Relaxed structures from a DFT study of Ru(EtCp)2 adsorbed on fluorinated rutile SnO2(110), with 4.7 terminal F and 4.7 bridging F per nm²

They can include metastable forms and reference structures, such as a clean host or a free molecule. Learned potentials proposed many of the starting structures, and made any amorphous part.

A slab (C14F24H18O84RuSn48), relaxed in r2SCAN+rVV10 with the first 78 atoms held:
189
Lattice="11.7086 0 0 4.0184 10.9974 0 0 0 38" pbc="T T F"
F 2.622 1.834 5.001
F 5.241 3.667 5.001
F 7.865 5.499 5.001
F 10.487 7.33 5.001
F 13.108 9.16 5.001
F 4.019 10.996 5
F 7.162 0.92 5.77
F 9.783 2.751 5.77
F 12.404 4.586 5.769
F 3.317 6.419 5.77
F 5.939 8.251 5.77
F 8.559 10.085 5.769
Sn 11.705 0.003 6.897
Sn 2.618 1.837 6.897
Sn 5.239 3.67 6.898
Sn 7.86 5.502 6.898
Sn 10.481 7.336 6.897
Sn 13.102 9.168 6.897
O 9.626 0.186 7.003
O 4.697 1.655 7.011
O 12.247 2.019 7.004
O 7.318 3.487 7.01
O 3.159 3.853 7.006
O 9.939 5.321 7.011
O 5.781 5.686 7.006
O 12.559 7.154 7.012
O 8.402 7.519 7.005
O 3.473 8.987 7.01
O 11.023 9.352 7.005
O 6.094 10.82 7.011
Sn 5.851 0.004 7.1
Sn 8.472 1.837 7.101
Sn 11.093 3.67 7.098
Sn 13.714 5.503 7.1
Sn 4.627 7.336 7.1
Sn 7.248 9.169 7.099
O 7.161 0.921 8.353
O 9.782 2.755 8.352
O 12.402 4.587 8.352
O 3.316 6.42 8.352
O 5.937 8.254 8.352
O 8.558 10.087 8.352
O 11.704 0.006 8.982
O 2.617 1.838 8.983
O 5.239 3.671 8.984
O 7.86 5.503 8.984
O 10.481 7.336 8.983
O 13.102 9.17 8.983
Sn 1.308 0.92 10.277
Sn 3.929 2.753 10.277
Sn 6.55 4.586 10.278
Sn 9.171 6.419 10.278
Sn 11.792 8.252 10.277
Sn 14.413 10.085 10.277
O 9.217 0.771 10.363
Sn 7.162 0.921 10.416
O 5.106 1.071 10.364
O 11.839 2.604 10.364
Sn 9.783 2.753 10.415
O 7.727 2.903 10.363
O 2.751 4.437 10.364
Sn 12.404 4.586 10.414
O 10.348 4.736 10.364
O 5.373 6.27 10.362
Sn 3.317 6.42 10.415
O 12.969 6.569 10.362
O 7.994 8.103 10.363
Sn 5.938 8.252 10.415
O 3.882 8.402 10.363
O 10.614 9.936 10.362
Sn 8.559 10.085 10.415
O 6.503 10.235 10.362
O 11.706 0.004 11.594
O 2.618 1.837 11.595
O 5.239 3.671 11.595
O 7.86 5.504 11.595
O 10.482 7.336 11.595
O 13.102 9.169 11.594
O 7.161 0.921 12.467
O 9.78 2.756 12.466
O 12.401 4.59 12.466
O 3.314 6.422 12.465
O 5.938 8.253 12.465
O 8.56 10.085 12.466
Sn 11.706 0.006 13.627
Sn 2.617 1.838 13.629
Sn 5.236 3.67 13.628
Sn 7.858 5.502 13.624
Sn 10.481 7.337 13.621
Sn 13.104 9.171 13.624
O 9.651 0.155 13.711
O 4.673 1.687 13.717
O 12.271 1.988 13.713
O 7.292 3.52 13.718
O 3.182 3.82 13.712
O 9.914 5.355 13.719
O 5.802 5.652 13.713
O 12.537 7.189 13.72
O 8.425 7.485 13.714
O 3.451 9.021 13.716
O 11.048 9.319 13.714
O 6.072 10.853 13.716
Sn 5.851 0.005 13.777
Sn 8.471 1.837 13.776
Sn 11.092 3.671 13.775
Sn 13.713 5.503 13.775
Sn 4.626 7.336 13.773
Sn 7.249 9.17 13.773
O 7.162 0.917 15.097
O 9.783 2.752 15.093
O 12.402 4.588 15.093
O 3.318 6.417 15.092
O 5.94 8.252 15.089
O 8.564 10.078 15.096
O 11.706 0.011 15.715
O 2.616 1.84 15.717
O 5.231 3.669 15.715
O 7.849 5.505 15.708
O 10.476 7.346 15.703
O 13.102 9.183 15.708
Sn 6.542 4.586 16.947
Sn 9.168 6.42 16.926
Sn 11.795 8.253 16.927
Sn 1.306 0.926 16.957
Sn 3.924 2.754 16.959
Sn 14.415 10.093 16.951
O 9.236 0.742 17.112
O 5.08 1.1 17.11
O 11.861 2.578 17.111
O 7.701 2.939 17.106
O 2.767 4.405 17.113
O 10.319 4.772 17.091
O 5.397 6.242 17.107
O 12.946 6.607 17.098
O 8.013 8.068 17.127
O 3.852 8.435 17.094
O 10.638 9.9 17.133
O 6.482 10.271 17.1
Sn 7.159 0.927 17.168
Sn 9.782 2.756 17.163
Sn 12.399 4.59 17.166
Sn 3.317 6.418 17.162
Sn 5.927 8.261 17.155
Sn 8.555 10.087 17.168
F 11.706 0.004 18.311
F 2.618 1.835 18.317
F 5.239 3.672 18.313
F 7.863 5.506 18.302
F 10.48 7.328 18.3
F 13.103 9.167 18.305
F 7.146 0.924 19.095
F 9.783 2.776 19.084
F 12.36 4.647 19.089
F 3.321 6.416 19.085
F 5.916 8.288 19.08
F 8.559 10.073 19.101
H 11.067 9.456 19.722
H 7.927 7.356 19.833
H 12.316 6.964 20.012
H 9.44 5.032 20.303
H 6.97 4.441 20.519
H 13.716 7.827 20.557
H 8.059 3.064 20.722
C 11.145 9.35 20.789
C 12.796 7.35 20.916
C 8.021 7.363 20.904
C 7.741 4.009 21.159
C 8.946 4.959 21.274
H 2.034 5.468 21.273
H 7.24 9.385 21.371
H 9.784 10.972 21.443
C 11.947 8.414 21.517
C 8.487 6.297 21.738
C 7.635 8.45 21.735
C 10.456 10.174 21.719
C 13.149 6.189 21.832
H 9.677 4.545 21.973
Ru 9.77 8.127 21.999
H 7.296 3.827 22.139
H 12.251 5.68 22.191
H 13.729 6.518 22.697
C 11.708 8.637 22.915
C 10.8 9.733 23.037
C 8.433 6.751 23.094
C 7.896 8.075 23.094
H 12.156 8.089 23.728
H 8.721 6.177 23.961
H 7.724 8.686 23.967
H 10.436 10.149 23.964

A slab (C14F24H18O84RuSn48), relaxed in r2SCAN+rVV10 with the first 78 atoms held:
189
Lattice="11.7086 0 0 4.0184 10.9974 0 0 0 38" pbc="T T F"
F 2.622 1.834 5.001
F 5.241 3.667 5.001
F 7.865 5.499 5.001
F 10.487 7.33 5.001
F 13.108 9.16 5.001
F 4.019 10.996 5
F 7.162 0.92 5.77
F 9.783 2.751 5.77
F 12.404 4.586 5.769
F 3.317 6.419 5.77
F 5.939 8.251 5.77
F 8.559 10.085 5.769
Sn 11.705 0.003 6.897
Sn 2.618 1.837 6.897
Sn 5.239 3.67 6.898
Sn 7.86 5.502 6.898
Sn 10.481 7.336 6.897
Sn 13.102 9.168 6.897
O 9.626 0.186 7.003
O 4.697 1.655 7.011
O 12.247 2.019 7.004
O 7.318 3.487 7.01
O 3.159 3.853 7.006
O 9.939 5.321 7.011
O 5.781 5.686 7.006
O 12.559 7.154 7.012
O 8.402 7.519 7.005
O 3.473 8.987 7.01
O 11.023 9.352 7.005
O 6.094 10.82 7.011
Sn 5.851 0.004 7.1
Sn 8.472 1.837 7.101
Sn 11.093 3.67 7.098
Sn 13.714 5.503 7.1
Sn 4.627 7.336 7.1
Sn 7.248 9.169 7.099
O 7.161 0.921 8.353
O 9.782 2.755 8.352
O 12.402 4.587 8.352
O 3.316 6.42 8.352
O 5.937 8.254 8.352
O 8.558 10.087 8.352
O 11.704 0.006 8.982
O 2.617 1.838 8.983
O 5.239 3.671 8.984
O 7.86 5.503 8.984
O 10.481 7.336 8.983
O 13.102 9.17 8.983
Sn 1.308 0.92 10.277
Sn 3.929 2.753 10.277
Sn 6.55 4.586 10.278
Sn 9.171 6.419 10.278
Sn 11.792 8.252 10.277
Sn 14.413 10.085 10.277
O 9.217 0.771 10.363
Sn 7.162 0.921 10.416
O 5.106 1.071 10.364
O 11.839 2.604 10.364
Sn 9.783 2.753 10.415
O 7.727 2.903 10.363
O 2.751 4.437 10.364
Sn 12.404 4.586 10.414
O 10.348 4.736 10.364
O 5.373 6.27 10.362
Sn 3.317 6.42 10.415
O 12.969 6.569 10.362
O 7.994 8.103 10.363
Sn 5.938 8.252 10.415
O 3.882 8.402 10.363
O 10.614 9.936 10.362
Sn 8.559 10.085 10.415
O 6.503 10.235 10.362
O 11.706 0.004 11.594
O 2.618 1.837 11.595
O 5.239 3.671 11.595
O 7.86 5.504 11.595
O 10.482 7.336 11.595
O 13.102 9.169 11.594
O 7.158 0.926 12.468
O 9.778 2.756 12.467
O 12.402 4.588 12.465
O 3.317 6.42 12.465
O 5.937 8.254 12.466
O 8.557 10.091 12.467
Sn 11.702 0.004 13.628
Sn 2.613 1.837 13.622
Sn 5.238 3.671 13.618
Sn 7.862 5.507 13.623
Sn 10.483 7.339 13.629
Sn 13.101 9.171 13.63
O 9.647 0.154 13.712
O 4.67 1.689 13.721
O 12.266 1.985 13.709
O 7.295 3.525 13.721
O 3.182 3.819 13.711
O 9.918 5.357 13.718
O 5.806 5.654 13.711
O 12.539 7.188 13.719
O 8.428 7.489 13.709
O 3.448 9.019 13.718
O 11.047 9.32 13.712
O 6.067 10.851 13.718
Sn 5.85 0.006 13.78
Sn 8.471 1.839 13.78
Sn 11.091 3.67 13.774
Sn 13.715 5.503 13.773
Sn 4.626 7.336 13.773
Sn 7.249 9.171 13.775
O 7.165 0.916 15.098
O 9.787 2.75 15.097
O 12.408 4.584 15.09
O 3.319 6.415 15.095
O 5.939 8.248 15.091
O 8.561 10.08 15.098
O 11.689 0.007 15.717
O 2.596 1.84 15.703
O 5.231 3.681 15.694
O 7.865 5.524 15.704
O 10.484 7.352 15.718
O 13.096 9.178 15.722
Sn 3.923 2.752 16.914
Sn 6.553 4.591 16.914
Sn 1.296 0.919 16.95
Sn 9.176 6.43 16.951
Sn 11.791 8.261 16.965
Sn 14.405 10.089 16.965
O 9.229 0.745 17.142
O 5.074 1.108 17.077
O 11.856 2.575 17.121
O 7.702 2.946 17.077
O 2.775 4.402 17.115
O 10.33 4.777 17.096
O 5.397 6.236 17.115
O 12.949 6.605 17.113
O 8.015 8.077 17.122
O 3.855 8.433 17.113
O 10.636 9.916 17.142
O 6.47 10.265 17.096
Sn 7.153 0.933 17.173
Sn 9.779 2.762 17.173
Sn 12.4 4.591 17.155
Sn 3.315 6.421 17.168
Sn 5.935 8.258 17.156
Sn 8.553 10.092 17.173
F 11.704 0.002 18.316
F 2.624 1.823 18.289
F 5.243 3.664 18.282
F 7.871 5.492 18.29
F 10.483 7.336 18.317
F 13.105 9.165 18.325
F 7.066 1.058 19.096
F 9.734 2.817 19.095
F 12.443 4.587 19.083
F 3.346 6.377 19.101
F 5.923 8.216 19.084
F 8.516 10.153 19.095
H 2.904 3.805 19.744
H 5.908 5.905 19.744
H 4.723 1.799 20.231
H 7.169 3.509 20.234
C 3.197 3.39 20.694
C 6.197 5.488 20.695
C 4.142 2.353 20.956
C 6.847 4.245 20.959
H 11.717 3.793 21.242
H 13.437 5.598 21.242
H 4.626 7.625 21.239
H 6.911 8.623 21.248
C 2.665 3.837 21.941
Ru 4.869 4.192 21.871
C 5.958 6.142 21.941
C 13.365 4.922 22.097
C 5.282 7.46 22.096
C 11.947 4.331 22.16
C 6.322 8.591 22.163
H 11.22 5.137 22.269
H 5.813 9.549 22.269
C 4.214 2.178 22.377
C 6.985 4.119 22.38
H 4.847 1.471 22.89
H 7.432 3.282 22.894
C 3.312 3.102 22.988
H 11.843 3.652 23.009
C 6.426 5.282 22.989
H 13.572 5.491 23.009
H 4.673 7.46 23.005
H 6.992 8.457 23.015
H 3.127 3.209 24.046
H 6.386 5.494 24.047

A slab (C14F24H18O84RuSn48), relaxed in r2SCAN+rVV10 with the first 78 atoms held:
189
Lattice="11.7086 0 0 4.0184 10.9974 0 0 0 38" pbc="T T F"
F 2.622 1.834 5.001
F 5.241 3.667 5.001
F 7.865 5.499 5.001
F 10.487 7.33 5.001
F 13.108 9.16 5.001
F 4.019 10.996 5
F 7.162 0.92 5.77
F 9.783 2.751 5.77
F 12.404 4.586 5.769
F 3.317 6.419 5.77
F 5.939 8.251 5.77
F 8.559 10.085 5.769
Sn 11.705 0.003 6.897
Sn 2.618 1.837 6.897
Sn 5.239 3.67 6.898
Sn 7.86 5.502 6.898
Sn 10.481 7.336 6.897
Sn 13.102 9.168 6.897
O 9.626 0.186 7.003
O 4.697 1.655 7.011
O 12.247 2.019 7.004
O 7.318 3.487 7.01
O 3.159 3.853 7.006
O 9.939 5.321 7.011
O 5.781 5.686 7.006
O 12.559 7.154 7.012
O 8.402 7.519 7.005
O 3.473 8.987 7.01
O 11.023 9.352 7.005
O 6.094 10.82 7.011
Sn 5.851 0.004 7.1
Sn 8.472 1.837 7.101
Sn 11.093 3.67 7.098
Sn 13.714 5.503 7.1
Sn 4.627 7.336 7.1
Sn 7.248 9.169 7.099
O 7.161 0.921 8.353
O 9.782 2.755 8.352
O 12.402 4.587 8.352
O 3.316 6.42 8.352
O 5.937 8.254 8.352
O 8.558 10.087 8.352
O 11.704 0.006 8.982
O 2.617 1.838 8.983
O 5.239 3.671 8.984
O 7.86 5.503 8.984
O 10.481 7.336 8.983
O 13.102 9.17 8.983
Sn 1.308 0.92 10.277
Sn 3.929 2.753 10.277
Sn 6.55 4.586 10.278
Sn 9.171 6.419 10.278
Sn 11.792 8.252 10.277
Sn 14.413 10.085 10.277
O 9.217 0.771 10.363
Sn 7.162 0.921 10.416
O 5.106 1.071 10.364
O 11.839 2.604 10.364
Sn 9.783 2.753 10.415
O 7.727 2.903 10.363
O 2.751 4.437 10.364
Sn 12.404 4.586 10.414
O 10.348 4.736 10.364
O 5.373 6.27 10.362
Sn 3.317 6.42 10.415
O 12.969 6.569 10.362
O 7.994 8.103 10.363
Sn 5.938 8.252 10.415
O 3.882 8.402 10.363
O 10.614 9.936 10.362
Sn 8.559 10.085 10.415
O 6.503 10.235 10.362
O 11.706 0.004 11.594
O 2.618 1.837 11.595
O 5.239 3.671 11.595
O 7.86 5.504 11.595
O 10.482 7.336 11.595
O 13.102 9.169 11.594
O 7.166 0.924 12.463
O 9.785 2.756 12.467
O 12.404 4.587 12.468
O 3.315 6.419 12.468
O 5.934 8.25 12.465
O 8.557 10.084 12.461
Sn 11.705 0.004 13.628
Sn 2.617 1.837 13.626
Sn 5.24 3.671 13.626
Sn 7.86 5.502 13.628
Sn 10.481 7.335 13.625
Sn 13.104 9.169 13.624
O 9.65 0.154 13.712
O 4.674 1.688 13.715
O 12.27 1.986 13.715
O 7.295 3.52 13.714
O 3.184 3.818 13.72
O 9.915 5.353 13.716
O 5.805 5.652 13.714
O 12.537 7.188 13.721
O 8.425 7.485 13.712
O 3.451 9.02 13.715
O 11.047 9.318 13.714
O 6.071 10.851 13.714
Sn 5.853 0.005 13.76
Sn 8.477 1.84 13.775
Sn 11.094 3.67 13.781
Sn 13.714 5.503 13.781
Sn 4.626 7.335 13.781
Sn 7.244 9.165 13.768
O 7.162 0.917 15.084
O 9.781 2.751 15.101
O 12.403 4.584 15.098
O 3.318 6.42 15.098
O 5.941 8.252 15.095
O 8.562 10.085 15.076
O 11.702 0.008 15.716
O 2.615 1.832 15.712
O 5.245 3.673 15.711
O 7.86 5.501 15.716
O 10.474 7.336 15.709
O 13.107 9.177 15.71
Sn 3.925 2.761 16.933
Sn 11.799 8.245 16.928
Sn 1.304 0.922 16.955
Sn 6.549 4.589 16.954
Sn 9.17 6.416 16.952
Sn 14.417 10.085 16.954
O 9.232 0.734 17.119
Sn 7.16 0.921 17.146
O 5.083 1.106 17.099
O 11.859 2.57 17.114
O 7.696 2.931 17.115
O 2.773 4.404 17.099
O 10.322 4.767 17.106
O 5.398 6.238 17.107
O 12.947 6.601 17.093
O 8.024 8.075 17.105
O 3.864 8.437 17.108
O 10.641 9.9 17.115
Sn 8.556 10.087 17.127
O 6.482 10.27 17.104
Sn 9.782 2.754 17.178
Sn 12.403 4.587 17.174
Sn 3.317 6.42 17.174
Sn 5.939 8.251 17.172
F 11.705 0.003 18.318
F 2.631 1.837 18.31
F 5.239 3.656 18.313
F 7.859 5.504 18.317
F 10.484 7.343 18.307
F 13.096 9.169 18.308
F 7.12 0.901 19.092
F 9.74 2.737 19.098
F 12.391 4.596 19.089
F 3.32 6.424 19.087
F 5.994 8.265 19.093
F 8.583 10.125 19.06
H 10.857 9.36 19.649
H 4.246 1.483 20.047
H 6.523 2.857 20.549
H 8.461 8.395 20.526
H 6.828 10.333 20.517
H 1.878 0.833 20.645
H 10.041 6.422 20.728
C 11.031 9.441 20.708
H 12.937 10.625 20.815
C 4.698 1.632 21.014
C 6.214 10.936 21.184
C 5.908 2.364 21.284
H 8.411 6.038 21.29
C 12.117 10.146 21.326
H 5.322 10.359 21.426
C 9.294 6.646 21.492
C 8.92 8.133 21.48
C 10.121 8.989 21.7
Ru 6.242 0.231 21.755
C 4.22 1.069 22.227
H 8.176 8.335 22.257
C 2.946 0.318 22.454
H 9.708 6.346 22.457
C 6.198 2.241 22.664
C 11.883 10.136 22.728
C 10.648 9.443 22.955
H 2.311 0.952 23.085
H 7.179 10.425 23.054
C 5.178 1.42 23.241
H 7.047 2.667 23.176
H 12.512 10.586 23.48
H 10.179 9.286 23.916
H 5.121 1.119 24.277
